DFT results

Task: estimate the r²SCAN+D3(BJ) result for ZrTi2Se6 (R-3, #148).
Answer: lowest optical phonon at the zone centre (negative if imaginary) 73.40 cm⁻¹

Q: What does r2SCAN give for BAlAs2 (Pmm2) (+3% biaxial strain in the (001) plane)?
A: The lowest optical phonon at the zone centre (negative if imaginary) is 84.81 cm⁻¹.

Task: estimate the PBEsol result for Cu2CaSiSe4 (I-42m, #121).
Answer: lowest optical phonon at the zone centre (negative if imaginary) 24.14 cm⁻¹

Q: What does MACE-MPA-0 (machine-learned potential) give for SrTiPt2Al (I-4m2, #119)?
A: The lowest optical phonon at the zone centre (negative if imaginary) is 89.09 cm⁻¹.

Q: What does HISS give for TiPd7 (Fm-3m, #225)?
A: The lowest optical phonon at the zone centre (negative if imaginary) is -90.69 cm⁻¹.

Task: estimate the r2SCAN result for MnNiAl (P4/nmm, #129).
Answer: lowest optical phonon at the zone centre (negative if imaginary) 156.1 cm⁻¹

Task: estimate the MACE-MPA-0 (machine-learned potential) result for Ti2TaNbRu4 (P4/mmm, #123).
Answer: lowest optical phonon at the zone centre (negative if imaginary) 101.5 cm⁻¹

Task: estimate the r²SCAN+D3(BJ) result for Cu2TiCl6 (R3, #146).
Answer: lowest optical phonon at the zone centre (negative if imaginary) 63.86 cm⁻¹

Q: What does PET-OMAD-S (machine-learned potential) give for Rb2ZnGeS4 (I-42m, #121) (on the lattice of Rb2ZnGeSe4)?
A: The lowest optical phonon at the zone centre (negative if imaginary) is 26.74 cm⁻¹.

Q: What does BEEF-vdW give for PdNi2AgSn2 (Cmmm, #65) (+2.4% biaxial strain in the (100) plane)?
A: The lowest optical phonon at the zone centre (negative if imaginary) is 18.98 cm⁻¹.

Q: What does PBEsol give for NaBHfO4 (I-4, #82)?
A: The lowest optical phonon at the zone centre (negative if imaginary) is 118.8 cm⁻¹.

Q: What does r2SCAN give for Na2In2OSe3 (C2)?
A: The lowest optical phonon at the zone centre (negative if imaginary) is 61.38 cm⁻¹, the mean electronic relative permittivity is 4.786 and the long-wavelength refractive index (mean over directions) is 2.188.

Q: What does r2SCAN give for La3LuO6 (P3m1, #156)?
A: The lowest optical phonon at the zone centre (negative if imaginary) is 58.22 cm⁻¹, the mean electronic relative permittivity is 4.417, the long-wavelength refractive index (mean over directions) is 2.102 and the birefringence (extraordinary less ordinary index) is -0.033.

Q: What does MACE-MPA-0 (machine-learned potential) give for ZrCoZn (Cmcm, #63) (+1.6% uniaxial strain along [001])?
A: The lowest optical phonon at the zone centre (negative if imaginary) is 118.2 cm⁻¹.

Q: What does HSE03+SOC give for BaZnGa2Al (I-4m2)?
A: The lowest optical phonon at the zone centre (negative if imaginary) is 76.87 cm⁻¹.

Q: What does r2SCAN give for CdGa2Te2Se2 (C2, #5)?
A: The lowest optical phonon at the zone centre (negative if imaginary) is 53.24 cm⁻¹.

Task: estimate the MACE-MPA-0 (machine-learned potential) result for Sc2In2N (R-3m, #166).
Answer: lowest optical phonon at the zone centre (negative if imaginary) 40.29 cm⁻¹

Task: estimate the rVV10 result for HfTe2 (R-3m).
Answer: lowest optical phonon at the zone centre (negative if imaginary) 80.48 cm⁻¹

Q: What does PBEsol give for Al2Ga2S5Se (C2, #5)?
A: The lowest optical phonon at the zone centre (negative if imaginary) is 89.54 cm⁻¹, the mean electronic relative permittivity is 9.562 and the long-wavelength refractive index (mean over directions) is 3.092.

Task: estimate the PET-OMAD-S (machine-learned potential) result for Sc3AuIn2Al3 (P-62m, #189).
Answer: lowest optical phonon at the zone centre (negative if imaginary) 79.25 cm⁻¹

Q: What does MACE-MPA-0 (machine-learned potential) give for TiAgGa2 (P4/mmm)?
A: The lowest optical phonon at the zone centre (negative if imaginary) is 91.00 cm⁻¹.

Q: What does PET-OMAD-S (machine-learned potential) give for Nb5Ti (C2/m, #12)?
A: The lowest optical phonon at the zone centre (negative if imaginary) is 99.59 cm⁻¹.

Q: What does PBEsol give for Ti4PtAg (P4/mmm, #123)?
A: The lowest optical phonon at the zone centre (negative if imaginary) is 85.51 cm⁻¹.

Task: estimate the r2SCAN result for Y3SbSe2 (Immm, #71).
Answer: lowest optical phonon at the zone centre (negative if imaginary) 70.46 cm⁻¹

Q: What does r²SCAN+D3(BJ) give for 1T-hafnium disulfide (P-3m1, #164) (at 2 GPa)?
A: The lowest optical phonon at the zone centre (negative if imaginary) is 164.8 cm⁻¹.

Q: What does r2SCAN give for ilmenite-type ZnMnO3?
A: The lowest optical phonon at the zone centre (negative if imaginary) is 140.2 cm⁻¹.

Task: estimate the SevenNet-0 (machine-learned potential) result for ScHf3N2S2 (P3m1, #156).
Answer: lowest optical phonon at the zone centre (negative if imaginary) 47.11 cm⁻¹

Q: What does PBEsol give for YZn2Si (Amm2, #38)?
A: The lowest optical phonon at the zone centre (negative if imaginary) is 81.62 cm⁻¹.

Task: estimate the HSE06 result for Al4Sb3Se (Pmm2, #25).
Answer: lowest optical phonon at the zone centre (negative if imaginary) -41.37 cm⁻¹

Q: What does rVV10 give for tin monoxide (Pca2_1, #29) (at 2 GPa)?
A: The lowest optical phonon at the zone centre (negative if imaginary) is 81.20 cm⁻¹.

Q: What does HSE06 give for K2SrMgBi2 (P-4m2, #115)?
A: The lowest optical phonon at the zone centre (negative if imaginary) is 46.32 cm⁻¹.

Task: estimate the N12 result for YCuOSe (P4/nmm, #129) (at 5 GPa).
Answer: lowest optical phonon at the zone centre (negative if imaginary) 85.14 cm⁻¹, mean electronic relative permittivity 7.942, long-wavelength refractive index (mean over directions) 2.818 and birefringence (extraordinary less ordinary index) -0.247